DFT results

r2SCAN+rVV10 run on Br8CaK3Tl3 in R-3m finished: shortest Ca–Br distance = 2.91 Å, shortest K–Br distance = 3.24 Å, shortest Tl–Br distance = 3.30 Å
DFT-r2SCAN run on Ga3Sr5 in I4/mcm finished: Ga–Ga nearest-neighbor distance = 2.44 Å, shortest Sr–Ga distance = 3.39 Å